Task: estimate the N12 result for W₂B₂C (No. 44) (remark: doubtful: the cell and its end members may not have kept one structure).
Answer: ΔH_mix relative to W₂B₃ (Imm2) and W₂C₃ (Imm2) 187.5 meV per atom

Task: estimate the r2SCAN result for the (100) facet of Hf₈Si (No. 139) (9.3 Å thick layer).
Answer: average nearest-neighbour interatomic distance 2.934 Å, extent of the slab's atomic coordinates along the surface normal 7.581 Å and min. internuclear distance 2.751 Å

Q: What does N12 give for Au₇Cd₃ (No. 12)?
A: The formation energy from the elements is -0.14 eV/atom.

Task: estimate the r2SCAN result for a neutral Fe vacancy (site 3 of 3) in V3Fe3Al2 (R3m) (32-atom cell) (remark: doubtful).
Answer: DOS within ~0.4 eV of EF 0.477 states/eV per atom, spin polarization near EF -26.59 %, net spin magnetic moment per cell 13.81 μB and largest on-site spin moment 1.862 μB

Q: What does SevenNet-l3i5 (machine-learned potential) give for the (110) surface of NiSn6Bi (C2/m) (17.1 Å film)?
A: The surface formation energy is 0.37 J/m².

Task: estimate the r2SCAN result for the (110) facet of FeNi₅ (No. 123) (10.4 Å thick layer).
Answer: calculated energy band gap 0.00 eV

Q: What does PBEsol give for the (100) facet of LuCo₂Ge₂ (No. 139) (3.9 Å thick layer)?
A: The calculated energy band gap is 0.00 eV.

Task: estimate the PBEsol result for Sb substituting for Pb (site 2 of 3) in Pb4Se3Te (Imm2) (1 in 16) (remark: doubtful).
Answer: energy of substitution 1.00 eV